crystal  method  remark  log10 of the forward rate coefficient in s⁻¹ at 200 °C  log10 of the forward rate coefficient in s⁻¹ at 300 °C  log10 of the forward rate coefficient in s⁻¹ at 400 °C  log10 kr (s⁻¹) for the reverse reaction at 300 °C
the reaction Mo(NH3)F3* → Mo(NH2)(HF)F2* on Mo/N-terminated β-Mo2N(001)  harmonic transition-state theory on rev-vdW-DF2  this method missed its lab check on barriers  1.6  3.3  4.6  11.5